- Y3Ru2Au in P4/mmm, No. 123, Cu replacing Au, 1 out of 4: HSE06 (remark: doubtful: it includes the strain energy of another functional's geometry) substitution energy 1.2 eV
- Ti2PS2 in R-3m, No. 166, vanadium replacing Ti, 1 out of 14: HSE06+D3(BJ) (remark: doubtful: it includes the strain energy of another functional's geometry) substitution energy 0.9 eV